## amorphous P0.7Ga0.3O2.2 on GaN
r2SCAN with hybrid band edges results
remark: a learned potential made the glass; this method failed a lab check: barrier for electrons
electron barrier: 3.382 eV

## gold/H-terminated diamond (100) contact
r2SCAN with HSE06 band edges results
remark: this method failed its lab check
electron barrier: 4.96 eV
hole barrier: 0.33 eV